First-principles data

BSG oxide with a 4:15 B-to-Si atomic ratio (simulation cell Si30B8O72), one HF molecule, at one cell's bottleneck, in a ring of 8 Si, 2 B and 10 O atoms, centred 2.1 Å from the nearest atom of the undisturbed glass, closest contact H to O 1.46 Å, at the transition state | r2SCAN+rVV10 (remark: the glass is a bond-switching model) | harmonic wavenumber of the guest with the glass held still (highest mode) 3400 cm-1 | harmonic wavenumber of the guest with the glass held still (2nd highest mode) 850 cm-1 | harmonic wavenumber of the guest with the glass held still (3rd highest mode) 670 cm-1 | harmonic wavenumber of the guest with the glass held still (4th highest mode) 360 cm-1 | harmonic wavenumber of the guest with the glass held still (5th highest mode) 160 cm-1